First-principles data

CCSD(T)//ωB97X-D3(BJ) gives the gas-phase dissociative ionization e⁻ + SiMe(NH2) → SiMe⁺ + NH2 + 2 e⁻ (remark: not checked against measurements) a thermochemical threshold at 0 K of 11.51 eV.
CCSD(T)//ωB97X-D3(BJ) predicts that the gas-phase dissociative ionization e⁻ + SnMeI → SnI⁺ + CH3 + 2 e⁻ (remark: not checked against measurements) has a thermochemical threshold at 0 K of 9.27 eV.
r²SCAN-D4//ωB97X-D3(BJ) predicts that the gas-phase dissociative ionization e⁻ + WOCl4(SMe2) → WCl4(SMe2)⁺ + O + 2 e⁻ (remark: not checked against measurements) has a thermochemical threshold at 0 K of 13.26 eV.
r²SCAN-D4//ωB97X-D3(BJ) gives the gas-phase dissociative ionization e⁻ + SO(OH) → SO⁺ + OH + 2 e⁻ (remark: not checked against measurements) a thermochemical threshold at 0 K of 13.39 eV.
B2GP-PLYP-D3(BJ)//ωB97X-D3(BJ) gives the gas-phase ion-pair formation e⁻ + PMe2(NCO) → PMe2⁺ + NCO⁻ + e⁻ (remark: not checked against measurements) a thermochemical threshold at 0 K of 8.27 eV.
ωB97M-V//ωB97X-D3(BJ) predicts that the gas-phase dissociative electron attachment e⁻ + GeH3Me → GeH2Me⁻ + H (remark: not checked against measurements) has a thermochemical threshold at 0 K of 2.16 eV.
CCSD(T)//ωB97X-D3(BJ) gives the gas-phase dissociative ionization e⁻ + n-Si4H10 → SiH3SiHSiH2SiH3 + H⁺ + 2 e⁻ (parent molecule: tetrasilane) (remark: not checked against measurements) a thermochemical threshold at 0 K of 17.25 eV.
PBE0-D3(BJ)//ωB97X-D3(BJ) gives the gas-phase dissociative ionization e⁻ + SnFI → SnI + F⁺ + 2 e⁻ (remark: not checked against measurements) a thermochemical threshold at 0 K of 22.26 eV.
B2GP-PLYP-D3(BJ)//ωB97X-D3(BJ) gives the gas-phase dissociative ionization e⁻ + AlMe2(nBu) → AlMe(nBu) + CH3⁺ + 2 e⁻ (remark: not checked against measurements) a thermochemical threshold at 0 K of 13.24 eV.
CCSD(T)//ωB97X-D3(BJ) gives the process AlFBr2(g) + e⁻ → AlBr2(g) + F⁺(g) + 2e⁻ (remark: not checked against measurements) a thermochemical threshold at 0 K of 23.92 eV.
B2GP-PLYP-D3(BJ)//ωB97X-D3(BJ) predicts that the gas-phase dissociative ionization e⁻ + SnCl(OMe) → SnCl⁺ + OCH3 + 2 e⁻ (remark: not checked against measurements) has a thermochemical threshold at 0 K of 10.63 eV.
ωB97M-V//ωB97X-D3(BJ) predicts that the gas-phase ion-pair formation e⁻ + ZnMe(OSiH3) → ZnMe⁺ + SiH3O⁻ + e⁻ (remark: not checked against measurements) has a thermochemical threshold at 0 K of 8.75 eV.
r²SCAN-D4//ωB97X-D3(BJ) gives dissociative ionization of gas-phase TeOF3 by electron impact to give TeF3⁺ + O + 2e⁻ (remark: not checked against measurements) a thermochemical threshold at 0 K of 11.66 eV.
ωB97M-V//ωB97X-D3(BJ) predicts that the gas-phase dissociative electron attachment e⁻ + Ru(CO)4(NMe3) → Ru(CO)4⁻ + NMe3 (remark: not checked against measurements) has a thermochemical threshold at 0 K of -0.65 eV.
ωB97M-V//ωB97X-D3(BJ) gives the gas-phase dissociative ionization e⁻ + BH3(CO) → BH3⁺ + CO + 2 e⁻ (remark: not checked against measurements) a thermochemical threshold at 0 K of 12.92 eV.
r²SCAN-D4//ωB97X-D3(BJ) predicts that the gas-phase dissociative electron attachment e⁻ + MoH6 → MoH5⁻ + H (remark: not checked against measurements) has a thermochemical threshold at 0 K of 1.06 eV.